Simulation summary

| compound | symmetry | case | method | result |
|---|---|---|---|---|
| BAs (boron arsenide) | P-6m2 | - | r²SCAN+rVV10 | lowest zone-centre optic mode frequency (negative when imaginary) 27.82 1/cm |
| ordered Hg0.5Zn0.5Te | P3m1 | - | PET-OMat-S (machine-learned potential) | lowest zone-centre optic mode frequency (negative when imaginary) 27.84 1/cm |
| ordered HgSe0.5Te0.5 | P3m1 | - | PET-MAD-S 1.6 (machine-learned potential) | lowest zone-centre optic mode frequency (negative when imaginary) 18.76 1/cm |
| NbP (niobium phosphide) | I41md | - | SevenNet-0 (machine-learned potential) | lowest zone-centre optic mode frequency (negative when imaginary) 128.4 1/cm |
| Bi4SeS5 | P21/m | - | DFT-PBEsol | lowest zone-centre optic mode frequency (negative when imaginary) 16.93 1/cm |
| HfO2 (hafnium oxide) | P42/nmc | - | PET-OMAD-S (machine-learned potential) | lowest zone-centre optic mode frequency (negative when imaginary) 87.43 1/cm |
| YKS2 | R-3m | +3% biaxial strain parallel to (0001) | DFT-r2SCAN | lowest zone-centre optic mode frequency (negative when imaginary) 103.1 1/cm; relative permittivity εr (electronic contribution, averaged over directions) 4.366; directionally averaged long-wavelength refractive index 2.089; birefringence (ne − no) -0.262 |
| Al4B4N4As3P | P-6m2 | (0001) plane strained biaxially by +4.5%, remaining dimensions unchanged | r²SCAN+D3(BJ)-ATM | lowest zone-centre optic mode frequency (negative when imaginary) -31.84 1/cm |